DFT results

Calculations on MnO3S (P21/c) with r²SCAN+U yield a Mn 3d electron count per atom (filled states) of 5.2, a band center ε_3d − E_VBM of occupied Mn states of -2.26 eV, a S 3p electron count per atom (filled states) of 2.1, a band center ε_3p − E_VBM of occupied S states of -5.61 eV, an O 2p electron count per atom (filled states) of 5.0 and a band center ε_2p − E_VBM of occupied O states of -4.12 eV. Calculations on LaScSi4 (Pbam) with r²SCAN yield a La 5d electron count per atom (filled states) of 2.2, an occupied La 5d band center relative to the Fermi level of -2.67 eV, a La 4f electron count per atom (filled states) of 0.2, an occupied La 4f band center relative to the Fermi level of -1.31 eV, a Sc 3d electron count per atom (filled states) of 2.1 and an occupied Sc 3d band center relative to the Fermi level of -2.13 eV. Calculations on CaCu3Ga2O12Sb2 (Pn-3) with r²SCAN+U yield a Cu 3d electron count per atom (filled states) of 9.2, a band center ε_3d − E_VBM of occupied Cu states of -3.19 eV, a Ga 4s electron count per atom (filled states) of 0.5, a band center ε_4s − E_VBM of occupied Ga states of -6.46 eV, a Ga 4p electron count per atom (filled states) of 0.8 and a band center ε_4p − E_VBM of occupied Ga states of -4.41 eV. With r²SCAN, we obtain for As2CsK3O5 (Cm) a Cs 5p electron count per atom (filled states) of 5.9, a band center ε_5p − E_VBM of occupied Cs states of -7.64 eV, a K 3p electron count per atom (filled states) of 6.0, a band center ε_3p − E_VBM of occupied K states of -12.94 eV, an As 4s electron count per atom (filled states) of 1.2 and a band center ε_4s − E_VBM of occupied As states of -7.26 eV. Calculations on Ba(IO3)2·H2O (C2/c) with r²SCAN yield an O 2p electron count per atom (filled states) of 5.0 and a band center ε_2p − E_VBM of occupied O states of -1.88 eV. With r²SCAN+rVV10, we obtain for C14H16MnN2O6 (P21/c) a C 2p electron count per atom (filled states) of 2.4, a band center ε_2p − E_VBM of occupied C states of -6.28 eV, an O 2p electron count per atom (filled states) of 4.8 and a band center ε_2p − E_VBM of occupied O states of -5.31 eV. With r²SCAN+U, we obtain for LuMoO6Ra2 (Immm) an O 2p electron count per atom (filled states) of 5.1 and a band center ε_2p − E_VBM of occupied O states of -3.49 eV. Calculations on Ga2La2PdPt3 (P3m1) with r²SCAN yield a Pt 5d electron count per atom (filled states) of 9.0, an occupied Pt 5d band center relative to the Fermi level of -3.49 eV, a Ga 4s electron count per atom (filled states) of 1.2, an occupied Ga 4s band center relative to the Fermi level of -7.11 eV, a Ga 4p electron count per atom (filled states) of 2.1 and an occupied Ga 4p band center relative to the Fermi level of -3.42 eV.